1. reaction MoH* + H* → Mo* + H₂* on Mo(321): harmonic transition-state theory on r2SCAN+rVV10//rev-vdW-DF2 (remark: the same calculation in rev-vdW-DF2 missed its lab check on barriers; probably too high; no saddle, and the path may rise further) log10 of the forward rate constant in s⁻¹ (200 °C, per site at unit coverages) 0.5, log10 of the forward rate constant in s⁻¹ (300 °C, per site at unit coverages) 3.0, log10 of the forward rate constant in s⁻¹ (400 °C, per site at unit coverages) 4.7, log10 of the backward rate constant in s⁻¹ (300 °C, per site at unit coverages) 12.8
2. the gas-phase dissociation Mn(CO) → Mn + CO: PBE0-D3(BJ)//ωB97X-D3(BJ) (remark: not checked against measurements) bond dissociation energy at 0 K 0.02 eV
3. wurtzite GaN alloyed with Li and Si at 4.17% and 8.33% of the cation sites, respectively, σ = 0, single SQS configuration, Ga₄₂Si₄Li₂N₄₈: HSE06 (remark: the same calculation in r2SCAN+rVV10 missed its lab check) optical permittivity perpendicular to c 4.97, optical permittivity along c 5.10
4. bare W(110), reaction Mo(PhEt)2 → C16H19Mo* + H* (by C-H scission; Mo(PhEt)2 = bis(ethylbenzene)molybdenum) at a full inhibitor layer of aniline (bound by aniline → C6H6N* + ½ H2; 2.0 per nm²), 1.48 nm² cell: rev-vdW-DF2//r2SCAN+rVV10 (remark: not checked against measurements) activation barrier (from the adsorbed state) 0.44 eV
5. anatase TiO₂, Cu on the Ti site, lowest formation energy configuration for each q: HSE06 (remark: an unsure charge correction; the supercell may bias an open shell's anisotropy; not checked against measurements) change in formation energy at a hydrostatic volume change of +1.5% (charge -2, Fermi level at the valence band top) -72 meV, change in formation energy at +2% biaxial strain in the (001) plane (charge -2, Fermi level at the valence band top) -204 meV, change in formation energy at +1% strain under uniaxial stress along [100] (charge -2, Fermi level at the valence band top) -39 meV
6. polar orthorhombic (Pca21) HfO2 with Ce on 37.5% of the cation sites, stress-free, one quasi-random Hf20Ce12O64 cell, uniform polarization reversal through the tetragonal structure: r2SCAN+rVV10 (remark: the polar phase is strongly distorted) volume per cation site (at the transition state) 35.92 Å³, theoretical band gap (at the transition state) 2.3 eV
7. CH₂C(CH₂)OH adsorbate on Cu(111): RPBE//rev-vdW-DF2 (remark: the same calculation in rev-vdW-DF2 missed its lab check) formation energy (against CH4(g), H2O(g) and H2(g)) 4.75 eV
8. Al_In-H complex near the amorphous Al₂O₃/bixbyite In₂O₃(001) interface, in bixbyite In₂O₃, 1.1 Å from interface 1: r2SCAN (remark: one site in one model; not checked against measurements) binding energy (positive if bound) relative to interstitial H 7.3 Å into the bixbyite In2O3 (Fermi level at the VBM of bixbyite In2O3) 0.76 eV, binding energy (positive if bound) relative to interstitial H 7.3 Å into the bixbyite In2O3 (Fermi level at mid-gap of bixbyite In2O3) 0.96 eV, binding energy (positive if bound) relative to interstitial H 7.3 Å into the bixbyite In2O3 (Fermi level at the CBM of bixbyite In2O3) 0.96 eV